Simulation summary

When Ca₃Y₃Al₂ intermetallic [#229] is calculated with DFT-r2SCAN, the volume per atom is 29 A^3/atom.

When Nd2Ir [Pnnm] is calculated with DFT-r2SCAN, the bulk modulus B0 is 71 GPa.